compound  space group  method  remark  ΔH_mix relative to Ti3AlN (Pm-3m) and Ti3AlC (Pm-3m) [meV per atom]
Ti9Al3CN2  P-3m1, No. 164  LDA  doubtful: it includes the strain energy of another functional's geometry  -1.152